{"compound": "C14H20N2S2", "space_group": "P21/c, monoclinic", "method": "r²SCAN+rVV10", "effective mass of electrons [m_e]": 4.10}